DFT results

ωB97X-D3(BJ) predicts that gaseous Cu(nacnac)(PF3)⁻ (doublet, anion of: (N,N'-dimethyl-2,4-pentanediiminato)(trifluorophosphine)copper) has a Cu Hirshfeld charge of 0.30 e, a Hirshfeld charge on the N,N'-dimethyl-2,4-pentanediiminato ligand of -0.60 e, a Hirshfeld (stockholder) charge on the trifluorophosphane ligand of -0.70 e, a spin population (Hirshfeld) of the copper atom of 0.09, a Hirshfeld spin population on the N,N'-dimethyl-2,4-pentanediiminato ligand of 0.02 and a Hirshfeld group spin population of the PF3 fragment of 0.90.